Computed values

compound; system; functional; remark; result
Si3Ge (P-4m2) with C on 1.04% of the Si sites (3.8×10²⁰ cm⁻³); ordered alloy, periodic array of neutral dopants, site beside 4 Si, at the undoped r2SCAN lattice, site symmetry -42m, no spin-orbit coupling; LAK on r2SCAN geometries; "not checked against measurements; another form is close in energy, and other methods may prefer it"; "shift of the valence band edge on doping (aligned at the host's cores) 0.002 eV; spectral weight kept by the valence band edge 98 %; share of the valence band edge on C 0.6 %; shift of the conduction band edge on doping (aligned at the host's cores) -0.018 eV; spectral weight kept by the conduction band edge 98 %; share of the conduction band edge on C 0.0 %"
CdTe:Br (F-43m, N_Br = 9.0×10²⁰ cm⁻³, 6.25% of Te sites); neutral dopants in a periodic supercell, lattice constants fixed at the undoped r2SCAN+rVV10 values, without SOC; r²SCAN; not checked against measurements; "shift of the valence band edge on doping (aligned at the host's cores) -0.112 eV; spectral weight kept by the valence band edge 92 %; share of the valence band edge on Br 0.9 %; shift of the conduction band edge on doping (aligned at the host's cores) -0.198 eV; spectral weight kept by the conduction band edge 96 %; share of the conduction band edge on Br 1.9 %"
S-doped GaAlAs₂ (P-4m2, 1.4×10²¹ cm⁻³, 6.25% of As sites substituted); ordered alloy, neutral dopants in a periodic supercell, undoped r2SCAN lattice parameters, without SOC; TASK on r2SCAN geometries; not checked against measurements; "shift of the valence band edge on doping (aligned at the host's cores) -0.134 eV; spectral weight kept by the valence band edge 94 %; share of the valence band edge on S 1.9 %; shift of the conduction band edge on doping (aligned at the host's cores) -0.165 eV; spectral weight kept by the conduction band edge 96 %; share of the conduction band edge on S 3.3 %"
cubic BN (F-43m) with C on 1.56% of the N sites (1.3×10²¹ cm⁻³); periodic array of neutral dopants, at the undoped r2SCAN lattice, site symmetry 3m, no spin-orbit coupling; r²SCAN; "not checked against measurements; another form is close in energy, and other methods may prefer it"; "shift of the valence band edge on doping (aligned at the host's cores) 0.093 eV; spectral weight kept by the valence band edge 80 %; share of the valence band edge on C 6.3 %; spin splitting of the valence band edge (minority minus majority) -0.106 eV; shift of the conduction band edge on doping (aligned at the host's cores) 0.041 eV; spectral weight kept by the conduction band edge 100 %"
GaSb:Mg (F-43m, [Mg] = 1.1×10²¹ cm⁻³, 6.25% of the Ga sublattice); neutral dopants in a periodic supercell, lattice constants fixed at the undoped r2SCAN+rVV10 values, without SOC; LAK on r2SCAN geometries; not checked against measurements; "shift of the valence band edge on doping (aligned at the host's cores) 0.095 eV; spectral weight kept by the valence band edge 97 %; share of the valence band edge on Mg 0.6 %; shift of the conduction band edge on doping (aligned at the host's cores) 0.148 eV; spectral weight kept by the conduction band edge 85 %; share of the conduction band edge on Mg 0.2 %"
CdTe (F-43m) with Al on 1.56% of the Cd sites (2.3×10²⁰ cm⁻³); periodic array of neutral dopants, at the undoped r2SCAN+rVV10 lattice, no spin-orbit coupling; LAK on r2SCAN geometries; not checked against measurements; "shift of the valence band edge on doping (aligned at the host's cores) -0.023 eV; spectral weight kept by the valence band edge 97 %; share of the valence band edge on Al 0.0 %; shift of the conduction band edge on doping (aligned at the host's cores) -0.047 eV; spectral weight kept by the conduction band edge 98 %; share of the conduction band edge on Al 1.4 %"
InP:Sb (F-43m, N_Sb = 6.1×10²⁰ cm⁻³, 3.12% of P sites); neutral dopants in a periodic supercell, lattice constants fixed at the undoped r2SCAN+rVV10 values, without SOC; r²SCAN; not checked against measurements; "shift of the valence band edge on doping (aligned at the host's cores) 0.065 eV; spectral weight kept by the valence band edge 95 %; share of the valence band edge on Sb 7.9 %; shift of the conduction band edge on doping (aligned at the host's cores) 0.031 eV; spectral weight kept by the conduction band edge 97 %; share of the conduction band edge on Sb 0.8 %"
MgZnO₂, Pmc2₁ phase, with 6.25% of Mg replaced by W (1.3 × 10^21 cm^-3); chemically ordered alloy, neutral supercell dopants, host r2SCAN lattice constants, m site symmetry, SOC neglected; TASK on r2SCAN geometries; "not checked against measurements; another form is close in energy, and other methods may prefer it"; "shift of the valence band edge on doping (aligned at the host's cores) -0.028 eV; spectral weight kept by the valence band edge 86 %; share of the valence band edge on W 0.1 %; spin splitting of the valence band edge (minority minus majority) 0.005 eV"